{"compound": "La-doped wurtzite GaN with La on 16.7% of cation sites", "system": "(0001) film at +2% biaxial strain, one quasi-random Ga40La8N48 cell, lowest unconstrained path found for polarization reversal in 48 formula units", "method": "DFT-r2SCAN", "remark": "not checked against measurements", "energy barrier to polarisation reversal, ΔE_b [meV per formula unit]": 56.9}
{"compound": "NH* dissociation to H* and N* on the Al/Co-terminated CoAl(110) surface", "method": "optB88-vdW//rev-vdW-DF2", "remark": "the same calculation in rev-vdW-DF2 missed its lab check", "intrinsic activation energy of the surface step, from the adsorbed reactant [eV]": 1.43}
{"compound": "(10-14) surface of NiCl2", "system": "reaction Ni(C2H5)* + Cl* → Ni vacancy + NiCl(C2H5)(g) at a top Ni atom (originally bonded to 5 Cl), 1.44 nm² cell", "method": "HSE06-D3(BJ)//r2SCAN+rVV10", "remark": "not checked against measurements; another spin state is close in energy", "etch product desorption energy [eV]": 2.68}
{"compound": "[Ni(C2H4N4)(OH)(H2O)4]⁺ cation in water", "system": "octahedral, triplet, ligand bound by 1 ring N, protonated at ring N; ligand, in any protonation state: 3-amino-1,2,4-triazole", "method": "B3LYP-D4/C-PCM with no outer waters", "O–H bond length for the most positively charged H [Å]": 0.971, "zero-point energy [kJ/mol]": 495.2, "co-ordination number of the nickel centre": 6}
{"compound": "aqueous cleavage of the Si-H bond of Si(OSiH3)(SiH3)(OH)-H (a cluster model of silicon with oxygen) by F⁻", "system": "3 further explicit waters, etchant at 1 mol/L, associative path", "method": "PBE0-D3(BJ)/SMD//B3LYP-D4", "remark": "this method missed its lab check; the change with temperature is unreliable", "log₁₀(k_TST/s⁻¹) per bond (80 °C, [etchant] = 1 M)": 2.0}
{"compound": "amorphous 1:1:2 indium-gallium-zinc oxide", "system": "Ga atom (neighbours O at 1.80, 1.82 and 1.86 Å; H at 1.68 Å; nearest metal Zn at 2.88 Å; 1.68 Å from the defect) at an O vacancy holding one H (charge +1; as H on metal; the missing O was bonded to 1 In, 1 Ga and 2 Zn; nearest metals Zn at 1.9 Å, Ga at 1.9 Å, In at 2.2 Å, Zn at 2.4 Å and In at 3.4 Å)", "method": "HSE06 on r2SCAN geometries", "remark": "such values missed their lab check; a learned potential made the glass; the sign means little, as η is near 1", "⁷¹Ga NMR quadrupolar coupling parameter C_Q [MHz]": 17.2, "EFG asymmetry parameter η": 0.91}
{"compound": "TiI4 adsorbed on α-quartz SiO2(0001) with 9.7 geminal silanols per nm²", "system": "coverage 0.70 per nm², intact", "method": "HSE06-D3//r2SCAN+rVV10", "remark": "the same calculation in r2SCAN+rVV10 missed its lab check", "adsorbate binding energy E_b (more negative = stronger binding) [eV]": -0.80}
{"compound": "anatase (O2Ti)", "system": "Sb at the Ti position", "method": "HSE06 + a hydrogenic model with r2SCAN's band mass", "remark": "the host's gap is unsure; this method missed its lab check", "(0/+) thermodynamic transition level above the valence band edge [eV]": 3.68, "(0/+) thermodynamic transition level below the conduction band edge [eV]": 0.00}
{"compound": "Pt in place of one Ti atom 4.5 Å below the Si-terminated C49-TiSi2(021) surface", "system": "axes a < c < b, Pt relaxes off the site", "method": "rev-vdW-DF2", "remark": "this method missed its lab check on pure metals; the real surface would probably be partly covered by its own adatoms", "substitutional energy of Pt at the Ti site (μ_Pt and μ_Ti from the pure solids) [eV]": 2.41}
{"compound": "Lu2NiSn6", "space_group": "Cmmm, No. 65", "system": "r2SCAN structure, axes a < c < b", "method": "DFT-HSE06", "product of bulk resistivity and electron mean free path for current along a, with constant mean free path [×10⁻¹⁶ Ω m²]": 13.2, "(ρ₀λ)_b, constant mean free path [×10⁻¹⁶ Ω m²]": 40.5, "(ρ₀λ)_c, constant mean free path [×10⁻¹⁶ Ω m²]": 16.7, "constant-mean-free-path ρλ (harmonic mean over the three principal axes) [×10⁻¹⁶ Ω m²]": 18.7}
{"compound": "reaction Co(EtCp)2(g) + 2 SiH2I2(g) → CoSi2(s) + 2 cyclo[C(CHCH3)CHCHCHCH](g) + H2(g) + 4 HI(g)", "method": "optB88-vdW//rev-vdW-DF2", "remark": "this method missed its lab check, putting depositions too far uphill", "electronic contribution to the reaction energy [eV]": 3.20, "reaction free energy ΔG(T = 200 °C, p_i = 1 bar for each gas) [eV]": 0.22, "reaction free energy ΔG(T = 300 °C, p_i = 1 bar for each gas) [eV]": -0.30, "reaction free energy ΔG(T = 400 °C, p_i = 1 bar for each gas) [eV]": -0.83}
{"compound": "V_O–2F complex near the interface of a-Al2O3 on a-InGaZnO4", "system": "0.6 Å into the amorphous Al2O3 from interface 1", "method": "DFT-r2SCAN", "remark": "one site in one model; a lower structure may be missing; includes a wider rearrangement of the stack; not checked against measurements", "reaction energy of passivation with F2 as the atomic reservoir, E_F at midgap of amorphous InGaZnO4 (negative if exothermic) [eV]": -5.63, "passivation energy, 2 HF in and H2 out, exothermic < 0, Fermi level at amorphous InGaZnO4 mid-gap [eV]": 0.00}
{"compound": "gaseous RuOBr4", "system": "name: tetrabromooxoruthenium", "method": "ωB97M-V//ωB97X-D3(BJ)", "ruthenium 4d content of the orbital containing the added electron in the relaxed negative ion [%]": 48, "oxygen 2p content of the orbital containing the added electron in the relaxed negative ion [%]": 31, "bromine 4p content of the orbital containing the added electron in the relaxed negative ion [%]": 20, "rms radius of the added electron's orbital at the anion equilibrium geometry [Å]": 1.7}
{"compound": "AgBa", "space_group": "Pnma, No. 62", "system": "r2SCAN structure, axes b < c < a", "method": "PBEsol + Boltzmann transport with a constant relaxation time", "remark": "the same calculation in r2SCAN missed its lab check on Hall coefficients for a constant mean free path; the mean Hall coefficient's sign depends on the scattering that is assumed", "normal Hall coefficient at 295 K (low field along a, negative for n-type conduction) [×10⁻¹⁰ m³/C]": 5.25, "ordinary Hall effect (OHE) coefficient in a weak b-axis magnetic field at 295 K (negative for electrons) [×10⁻¹⁰ m³/C]": -9.37, "ordinary weak-field Hall coefficient at 295 K with the field along the c axis (negative for electron-like carriers) [×10⁻¹⁰ m³/C]": 8.48, "direction-averaged initial slope dρ_H/dB of the ordinary Hall resistivity at 295 K (negative if electron-like) [×10⁻¹⁰ m³/C]": 1.45}
{"compound": "pristine copper (111) substrate", "system": "surface Cu atom (bonded to 9 Cu, and to N of the adsorbate; 0.1 Å above the adsorbate-free surface's top heavy atom) beside intact adsorbed NH3, coverage 1.14 per nm²", "method": "r2SCAN+rVV10", "shortest Cu-Cu bond distance [Å]": 2.55, "maximum Cu–Cu bond length [Å]": 2.59, "interatomic distance of the Cu-N bond (substrate to adsorbate) [Å]": 2.08}
{"compound": "CIY", "space_group": "C2/m, No. 12", "system": "r2SCAN structure, axes b < a < c", "method": "r2SCAN + Boltzmann transport with a constant mean free path", "remark": "this method missed its lab check; without dispersion, so weakly bound layers or chains may lie too far apart; so anisotropic that a polycrystal's value can lie far from the mean; numerically unsure, as it hardly conducts in one direction", "direction-averaged initial slope dρ_H/dB of the ordinary Hall resistivity at 295 K (negative if electron-like) [×10⁻¹⁰ m³/C]": 20.0}
{"compound": "an isolated pair of neutral N and Mo atoms", "system": "lowest electronic state found", "method": "scalar-relativistic r2SCAN", "splitting between the two lowest-energy electron configurations found (R = 0.15 Å) [eV]": 0.62, "splitting between the two lowest-energy electron configurations found (R = 0.7 Å) [eV]": 0.11, "splitting between the two lowest-energy electron configurations found (R = 0.8 Å) [eV]": 0.56, "splitting between the two lowest-energy electron configurations found (R = 0.9 Å) [eV]": 0.10, "splitting between the two lowest-energy electron configurations found (R = 1 Å) [eV]": 0.56, "splitting between the two lowest-energy electron configurations found (R = 1.1 Å) [eV]": 0.93}
{"compound": "SiTi", "space_group": "Pnma, No. 62", "system": "Si vacancy", "method": "RPBE", "remark": "the same calculation in r2SCAN missed its lab check on diffusion in compounds", "migration energy along a [eV]": 2.63, "E_a for diffusion ∥ a, including the formation energy, stoichiometric material at 300 °C [eV]": 4.72, "b-axis migration barrier [eV]": 0.67, "total diffusion barrier along the b axis including defect formation, at stoichiometry and 300 °C [eV]": 2.76, "migration barrier along c [eV]": 2.63, "activation enthalpy for diffusion parallel to c, ΔH_f + ΔH_m, at stoichiometry and 300 °C [eV]": 4.72}
{"compound": "amorphous 4:2:3 indium-gallium-zinc oxide", "system": "O atom (bonded to 3 In and 1 Zn at 2.02 to 2.33 Å), defect-free, quenched sample 1", "method": "LAK on r2SCAN geometries", "remark": "such values missed their lab check; a learned potential made the glass", "C_Q(¹⁷O) [MHz]": -1.70}
{"compound": "SiO adsorbed on Ir(211)", "method": "detailed balance with unit sticking on RPBE//rev-vdW-DF2", "remark": "the same calculation in rev-vdW-DF2 missed its lab check on binding energies", "log10(k_des/s⁻¹) at 200 °C": -18.0, "log10(k_des/s⁻¹) at 300 °C": -12.0, "log10(k_des/s⁻¹) at 400 °C": -7.7}
{"compound": "freestanding (111)-oriented monoclinic HfO2 (P21/c) thin film with a thickness of 2 cation layers", "system": "with 4 H2O taken up on each face per 49 Å² cell", "method": "one-shot HSE06 on r2SCAN+rVV10 orbitals and geometries", "remark": "not checked against measurements; sensitive to the arrangement of H; the k-mesh can miss a band edge", "ionisation energy (mean of both faces) [eV]": 7.24, "electron affinity averaged over both surfaces [eV]": 0.91, "computed electronic band gap (counting any surface states) [eV]": 6.33}
{"compound": "N on O's site in amorphous In-Zn oxide (In:Zn = 1:5)", "system": "at an O site originally bonded to Zn at 1.94 Å, Zn at 1.94 Å, Zn at 2.03 Å, Zn at 2.14 Å", "method": "DD-PBE0", "remark": "a learned potential made the glass; not checked against measurements, and a related check on crystals missed; a single hole may be bound too weakly; one site in one model", "effective electron–electron correlation energy U [eV]": 0.07}
{"compound": "amorphous InGaZnO4 (cooled at 270 K/ps)", "system": "O atom (bonded to 3 In; 2.91 Å from the defect) at an O vacancy (charge 0; the missing O was bonded to 2 In, 1 Ga and 1 Zn; nearest metals Ga at 1.6 Å, In at 1.9 Å, Zn at 2.0 Å, In at 2.3 Å and In at 3.6 Å)", "method": "DFT-r2SCAN", "remark": "such values missed their lab check; a learned potential made the glass", "C_Q(¹⁷O) [MHz]": 3.78, "EFG asymmetry parameter η": 0.82}
{"compound": "Ni3B", "space_group": "Pnma", "system": "r2SCAN structure, axes c < a < b", "method": "r2SCAN + Boltzmann transport with a constant mean free path", "remark": "this method missed its lab check; a component's sign depends on the scattering that is assumed; the bands' parts of the mean Hall coefficient nearly cancel, so unequal scattering could change even its sign", "normal Hall coefficient at 295 K (low field along a, negative for n-type conduction) [×10⁻¹⁰ m³/C]": 0.179, "ordinary Hall effect (OHE) coefficient in a weak b-axis magnetic field at 295 K (negative for electrons) [×10⁻¹⁰ m³/C]": 0.075, "ordinary weak-field Hall coefficient at 295 K with the field along the c axis (negative for electron-like carriers) [×10⁻¹⁰ m³/C]": -2.17, "direction-averaged initial slope dρ_H/dB of the ordinary Hall resistivity at 295 K (negative if electron-like) [×10⁻¹⁰ m³/C]": -0.637}
{"compound": "bare Si(100) in the p(2×2) buckled-dimer reconstruction", "system": "Si atom (bonded to F and 3 C) of intact adsorbed SiMe3F, coverage 0.85 per nm²", "method": "HSE06 ΔSCF on r2SCAN+rVV10 geometries", "remark": "its lab check passed, but had no case like this; at best metastable, as a reacted form is lower; less sure, as electrons probably drifted into a level that the hole pulls down", "Si 2p3/2 binding energy (referenced to the vacuum level of the adsorbate-free surface, calibrated to one measured line) [eV]": 107.37, "Si 2p3/2 core-level shift with respect to the substrate line [eV]": 3.08}
{"compound": "Pd–I pair (neutral atoms, isolated)", "system": "lowest electronic state found, relative to the separate atoms", "method": "scalar-relativistic LDA", "remark": "not checked against measurements", "interaction energy at a separation of 0.8 Å [eV]": 670.2, "interaction energy at a separation of 0.9 Å [eV]": 424.0, "interaction energy at a separation of 1 Å [eV]": 270.3, "interaction energy at a separation of 1.1 Å [eV]": 171.0, "interaction energy at a separation of 1.2 Å [eV]": 107.9, "interaction energy at a separation of 1.3 Å [eV]": 68.22}
{"compound": "H_i defect in amorphous Ga-Zn oxide, cation ratio Ga:Zn = 2:1", "system": "charge -1, as a hydroxyl whose O is bonded to Zn at 1.85 Å, Zn at 1.95 Å, with the next O 1.63 Å from H", "method": "DFT-r2SCAN", "remark": "a learned potential made the glass; this method's wavenumbers just missed their lab check", "harmonic O–H bond-stretching wavenumber [1/cm]": 3187, "R_O-H [Å]": 0.988, "Bader charge on H [e]": 0.61}
{"compound": "NTi", "space_group": "Fm-3m, No. 225", "system": "Al randomly substituted for Ti, 2.9 per 100 lattice sites, or 6% of the Ti sites, atoms at rest, averaged over directions", "method": "PBEsol + Kubo-Greenwood", "remark": "not checked against measurements", "ρ_0 [uOhm cm]": 12.9, "residual resistivity per unit defect concentration [μΩ cm per % of sites]": 4.5}
{"compound": "one Ni atom on suspended single-layer 1H-MoTe2 containing one Mo vacancy", "method": "RPBE on r2SCAN+rVV10 geometries", "remark": "the same calculation in r2SCAN+rVV10 missed its lab check", "−ΔE_ads at the most stable site, relative to the free atom [eV]": 5.63, "energy at the penetration transition state, referenced to the free atom [eV]": -5.49}
{"compound": "B2Co2Y", "space_group": "I4/mmm, No. 139", "method": "DFT-PBEsol", "remark": "not checked against measurements", "(ħω_p,a)² [eV²]": 14.9, "(ħω_p,c)² [eV²]": 29.0}
{"compound": "4H polytype of SiC (P6₃mc) with arsenic substituted for 2.08% of its silicon atoms (1.0×10²¹ dopants per cm³)", "system": "periodic array of neutral dopants, site beside 4 C (quasi-cubic), at the undoped r2SCAN lattice, site symmetry 3m, no spin-orbit coupling", "method": "LAK on r2SCAN geometries", "remark": "the same calculation in HSE06 missed its lab check; another form is close in energy, and other methods may prefer it", "E_F − E_VBM [eV]": 3.277, "optical effective mass of the conduction electrons [m_0]": 0.466, "bare plasma frequency ω_p [eV]": 1.73}
{"compound": "the gas-phase dissociative electron attachment e⁻ + CH2NMe2 → NMe2⁻ + CH2", "system": "parent molecule: dimethylaminomethyl radical", "method": "ωB97M-V//ωB97X-D3(BJ)", "remark": "not checked against measurements", "thermodynamic energy threshold E_thr at 0 K [eV]": 3.67}